Calculated properties

Formula, Space group, System, Theory, Remark, "Distance from the Mg atom to its nearest neighbour, O (charge +2) [Å]", Displacement of the Mg atom from the lattice site (charge +2) [Å], "Distance from the Mg atom to its nearest neighbour, O (charge +1) [Å]", Displacement of the Mg atom from the lattice site (charge +1) [Å], "Distance from the Mg atom to its nearest neighbour, O (charge 0) [Å]", Displacement of the Mg atom from the lattice site (charge 0) [Å]
ZrSiO4, I41/amd, Mg on Zr's site, DFT-HSE06, this charge state isn't settled, 1.87, 0.51, 1.88, 0.38, 2.01, 0.32